Calculations on an O interstitial (Oᵢ) in Ni₂Al₃ (P3̄m1) (most stable site, O next to 4 Al, host Ni displaced off the lattice sites, O taken from H2O with release of H2) with RPBE on rescaled r²SCAN geometries (remark: not checked against measurements) yield a dissolution energy neglecting zero-point vibrations of 0.31 eV and an E_sol incl. r2SCAN ZPE of 0.09 eV.
Calculations on Zn on the In site (Zn_In) in InGaZnO₄ (P2/m) (Ga and Zn ordered in rows, charge +1, spin 1, on the In site with 6 O at a mean 2.19 Å, about Cs symmetry, nucleus: In with 6 O at 2.14 to 2.22 Å, 2.19 Å from the atom with the most spin, mean of 2 alike) with r²SCAN on HSE06 geometries yield a quadrupolar coupling constant C_Q of ¹¹⁵In of 181 MHz and a spin density integrated over the atom's Voronoi cell of -0.005 electrons.
With r²SCAN ΔSCF on r²SCAN+rVV10 geometries, we obtain for a Cl atom (bonded to Al of the surface) of reacted SiH2Cl2 (split into ClH2Si (on Al and N) and Cl (on Al)) on clean AlN(101̄0) (coverage 1.08 per nm²) (remark: not checked against measurements; other products may be lower) a Cl 2p3/2 core-level shift with respect to Si-bound Cl in gaseous SiH₂Cl₂ of -2.27 eV, an initial-state contribution to the Cl 2p3/2 core-level shift relative to Cl bonded to Si in gas-phase SiH₂Cl₂ of -0.66 eV and a core-hole screening part of the Cl 2p3/2 CLS relative to Cl bonded to Si in an isolated SiH₂Cl₂ molecule of -1.61 eV.
With r²SCAN-D4//ωB97X-D3(BJ), we obtain for gaseous W(iPr)F5 (name: pentafluoro(isopropyl)tungsten) (remark: not checked against measurements) a VIE of 10.20 eV, an EA (vertical) of 1.75 eV, an adiabatic electron affinity EA_ad of 2.35 eV and a vertical electron detachment energy of the anion of 2.86 eV.
Calculations on a substitutional Ge impurity at the In site (Ge_In) in In₃AlAs₄ (P4̄3m) (an ordered alloy, in the growth that favours it most, with chemical potentials relative to the elements of 0 eV for Ge and -0.61 eV for In) with r²SCAN+rVV10 with HSE06 band edges + a hydrogenic model with r²SCAN's band mass (remark: not checked against measurements) yield a formation energy E_f of the defect with charge 0 for a Fermi level at the top of the valence band of 0.69 eV.
With r²SCAN+rVV10, we obtain for a cubic-derived (Fm-3m) ZrO₂ (111) film with 5 layers of metal ions and vacuum on both sides (at -1.5% biaxial strain, bare, held to its symmetry) (remark: this method missed its lab check; keeps its phase only while its symmetry is held) an interlayer relaxation between cation layers 1 and 2 relative to the bulk (numbered from the surface, averaged over both faces) of -1.5 % and an interlayer relaxation between cation layers 2 and 3 relative to the bulk (numbered from the surface, averaged over both faces) of 0.3 %.
With rev-vdW-DF2//r²SCAN+rVV10, we obtain for a full inhibitor layer of pyridine (bound by pyridine → pyridine*) on (0001) surface of wurtzite CoO bearing 5.7 bridging OH groups per square nanometre, representing cobalt native oxide (1.40 nm² cell, 2.8 molecules per nm²) (remark: r2SCAN+rVV10 missed its lab check on layers' densities and losses; this layer may not form; this method nearly closes the oxide's gap) an average reaction energy per molecule of -1.15 eV.
Calculations on a Ga atom (bonded to 4 O; 3.77 Å from the defect) at an O vacancy holding one H (charge -1; as H on metal; the missing O was bonded to 3 Ga; nearest metals Ga at 1.1 Å, Ga at 1.6 Å, Ga at 2.5 Å, Ga at 3.1 Å and Ga at 3.4 Å) in amorphous Ga₂O₃ with LAK on r²SCAN geometries (remark: such values missed their lab check; a learned potential made the glass; metals trap two of the electrons, and in HSE06 such forms are almost never as stable as charge +1) yield a C_Q(⁷¹Ga) of -16.9 MHz.
With r²SCAN+rVV10//rev-vdW-DF2, we obtain for the surface step CCHC(C)CHO* + O* → CCHC(C)CO* + OH* on the (101̄1) face of ruthenium (remark: the same calculation in rev-vdW-DF2 missed its lab check) an activation barrier with respect to the separately adsorbed reactants of 1.66 eV.
With r²SCAN+rVV10, we obtain for Hf(OEt)4 adsorbed on α-cristobalite SiO2(101) with 4.9 single silanols per nm² (coverage 0.61 per nm², intact) (remark: at best metastable, as a reacted form is lower in r2SCAN+rVV10) an E_def,surf of 0.25 eV, a deformation energy of the adsorbate of 0.48 eV, an E_int between the deformed adsorbate and surface of -2.27 eV and a nonlocal correlation contribution to the adsorption energy (dispersion) of -0.63 eV.
With r²SCAN+rVV10, we obtain for NF3 adsorbed on bare bixbyite Y2O3(111) (coverage 0.52 per nm², intact) (remark: at best metastable, as a reacted form is lower in r2SCAN+rVV10) a length of the shortest adsorbate-to-surface F-Y bond of 2.82 Å, a length of the shortest adsorbate-to-surface N-Y bond of 2.83 Å and a largest adsorption-induced change in F-N bond length of -0.041 Å.
With r²SCAN+rVV10, we obtain for one K atom on free-standing monolayer 1H-WS2 with O in place of one S of the upper face (remark: not checked against measurements) a penetration barrier from above, relative to the landing site of 11.08 eV and an energy barrier for penetration through the sheet from below, measured from the landing site of 10.62 eV.